Computed values

Stillinger-Weber (force field) predicts that ZnHg3S3Se (Pm, #6) has a modulus of rigidity (Hill average) of 24.53 GPa, a Young's modulus E in the Hill approximation of 65.68 GPa, a highest Gamma-point phonon wavenumber of the calculated cell of 414.8 cm-1, a νH of 0.339, a polycrystalline longitudinal sound velocity of 3.751 km/s and a transverse wave speed cT in a polycrystalline solid of 1.853 km/s. PBEsol predicts that InSnRbCl6 (P312, #149) has a modulus of rigidity (Hill average) of 3.67 GPa, a Young's modulus E in the Hill approximation of 10.08 GPa, a second-order elastic constant C11 of 24.94 GPa, a second-order elastic constant C12 of 19.58 GPa, a second-order elastic constant C13 of 9.60 GPa and a second-order elastic constant C33 of 11.27 GPa.